DFT results

Calculations on Mn3Te4Zn (space group #160) with SevenNet-0 (machine-learned potential) (remark: not the ground state) yield a volume of 31.6 Å³/atom.
Calculations on Ga3InSe2Te2 (space group #160) ((0001) plane strained biaxially by +1%) with HSE06+D3(BJ) yield a volume of 27.5 Å³/atom.